Computed values

r²SCAN+rVV10 run on cesium indium phosphide (Cs2InP) (Amm2, #38) finished: band center ε_3p − E_VBM of occupied P states = -1.62 eV